Simulation summary

wurtzite-kesterite Ag2ZnSnS4 was studied in r²SCAN+rVV10, where its shear modulus G equals 16 GPa and its modulus of elasticity in tension equals 45 GPa.
Within DFT (r2SCAN), V4Mn3Co in Im-3m, #229 is found to have a maximum on-site magnetic moment of 2.07 μ_B, a volume magnetization μ0M of 0.22 T and a magnitude of the spin polarisation P at the Fermi energy of 24 %.
The (110) surface of MgV2O4 in I41/amd was studied in DFT (r2SCAN), where its VBM depth below vacuum equals 3.53 eV.
Cs3Sc4Se8 in R-3m, #166 was studied in r²SCAN+rVV10, where its formation energy from the elements equals -1.80 eV per atom.